Task: estimate the MS-B86bl result for the Cd(Au) defect in ZnAuMg6 in C2/m, no. 12 (1 in 4).
Answer: electronic DOS in a window of about ±0.4 eV centered on the Fermi energy 0.340 states/eV per atom

Task: estimate the DFT (PBEsol) result for the Au(Rh) defect in A15 RhCr3 (1 in 8).
Answer: electronic DOS in a window of about ±0.4 eV centered on the Fermi energy 1.390 states/eV per atom

Q: What does DFT (PBEsol) give for PtIr3 in P4/mmm, no. 123?
A: The electronic DOS in a window of about ±0.4 eV centered on the Fermi energy is 1.041 states/eV per atom.

Task: estimate the DFT (PBEsol) result for the (010) AlBi2ScO6 surface in P21/c, no. 14 (8.4 Å film).
Answer: avg. NN distance rNN 1.990 Å, geometric slab thickness excluding atomic radii 7.569 Å and shortest interatomic distance 1.804 Å

Q: What does DFT (LDA) give for the Ir(Ni) defect in a sheet of NiS2 (1 in 8)?
A: The E_vac − EF is 5.52 eV.

Q: What does DFT (r2SCAN) give for WMo2O6 in P42/mnm?
A: The cell volume per atom is 11.0 Å^3/atom.

Task: estimate the DFT (r2SCAN) result for PdRuZr2 in P4/mmm, no. 123.
Answer: electronic DOS in a window of about ±0.4 eV centered on the Fermi energy 0.803 states/eV per atom

Task: estimate the DFT (LDA) result for AgPdSc in I4mm, no. 107.
Answer: electronic DOS in a window of about ±0.4 eV centered on the Fermi energy 0.545 states/eV per atom

Task: estimate the r²SCAN+rVV10 result for VTa5CN5 in P3m1, no. 156.
Answer: electronic DOS in a window of about ±0.4 eV centered on the Fermi energy 0.281 states/eV per atom

Task: estimate the rVV10 result for a two-dimensional (2D) nanosheet of Mo4WS4Se6 in Cm, no. 8 (1 layer).
Answer: energy of cleavage 0.45 J/m²

Q: What does r²SCAN+D3(BJ) give for Ca2PN3 in Cmce, no. 64?
A: The formation energy from the elements is -1.41 eV/atom.

Task: estimate the PBEsol+D3(BJ) result for Al2Ga3As2Sb3 in I-4m2, no. 119 (remark: doubtful: it includes the strain energy of another functional's geometry).
Answer: formation energy from the elements -0.14 eV/atom